First-principles data

## rhombohedral YAgOSe(11-20) slab in R-3m, slab thickness = 9.9 Å
hybrid DFT (HSE06) results
mean nearest-neighbour (NN) spacing: 2.367 Å
slab thickness between the outermost nuclei: 9.309 Å
minimum distance between any two atoms: 2.133 Å

## trigonal Hf3PtCu2Zn3 in P31m, neutral point defect C(i), supercell size: 27 atoms
optB88-vdW results
density of states within about 0.4 eV of the Fermi energy: 0.621 states/eV per atom

## monoclinic Ga3Al2NP4(010) slab in Cm, slab thickness = 7.5 Å
HISS results
computed E_gap: 2.60 eV

## monoclinic TaNbSnTe6 in Cm
PBEsol+DMFT results
maximum dynamically screened moment of a d shell in the paramagnetic state: 0.177 Bohr magnetons
maximum instantaneous local moment of a d shell: 1.758 Bohr magnetons
quasiparticle mass enhancement: 1.057

## Mn2AlO6, (10-10) thin film, roughly 8 angstroms thick, using the ordered phase's crystallographic axes, outermost manganese atoms replaced by zinc
DFT (LDA) results
remark: doubtful: the run may have ended in a false, metastable or unconverged electronic or spin state
work function φ: 6.72 eV

## tetragonal Ca2Ni3As4 in P4mm, point defect P(As) (5-fold site), sublattice concentration 1/16
DFT (LDA) results
density of states within about 0.4 eV of the Fermi energy: 0.556 states/eV per atom

## monoclinic Y2RhSi2(010) slab in C2/m, slab thickness = 8.3 Å
EV93 results
work function φ: 3.37 eV

## Ti2TaGe6 in C222
PET-OMAD-S (machine-learned potential) results
mean atomic volume: 15.6 A^3/atom

## Ag2TeI6, point defect Bi(Te) in a sheet, sublattice concentration 1/4
PBEsol+D3 results
work function φ: 5.68 eV

## tetragonal HfZr2CrN4 in I-4m2, neutral point defect V(Hf), 32-atom supercell, referenced to the pure elements
PET-OMat-S (machine-learned potential) results
E_form: 2.95 eV

## Ni5Ge3 in P63/mcm
DFT (r2SCAN) results
lattice constant a: 6.849 Å
lattice parameter c: 4.834 Å

## tetragonal Mg2Y(001) slab in I41/amd, slab thickness = 20.6 Å
mBEEF results
remark: doubtful: it includes the strain energy of another functional's geometry
surface energy γ: 0.85 J/m^2

## L10 PdCd
r²SCAN-L results
remark: doubtful: it includes the strain energy of another functional's geometry
formation enthalpy: -0.42 eV per atom

## monoclinic NbWMoSe6 in Cm, 2D sheet, 1L
r²SCAN+D3(BJ)-ATM results
work function φ: 5.48 eV

## cubic anhydrous magnesium sulfate in F-43m
SCAN0 results
computed E_gap: 8.22 eV

## orthorhombic Sr2Pd4Zn5 in Fmmm, neutral point defect V(Zn) (site 3 of 3), supercell size: 33 atoms
DFT (r2SCAN) results
mean outward displacement of first-shell atoms from the defect site: 0.031 Å
largest atomic shift in the host crystal: 0.126 Å